DFT results

## bare Mo(110) versus chlorinated monoclinic HfO2(-111), with 2.3 terminal Cl and 6.9 bridging Cl per nm², initial uptake of Mo(CO)6 with no inhibitor, precursor at 10 Pa
transition-state theory on r²SCAN+rVV10 (no better than guessing on published processes) results
remark: this method missed its lab check on sticking probabilities; first steps on ideal surfaces, not a film's selectivity; this approach missed its lab check on selectivity; uptake on Mo(110) may be too high
log10 of the uptake rate on Mo(110) over that on chlorinated HfO2 (150 °C): 15.8
log10 of the uptake rate on Mo(110) over that on chlorinated HfO2 (250 °C): 13.3
log10 of the uptake rate on Mo(110) over that on chlorinated HfO2 (350 °C): 11.6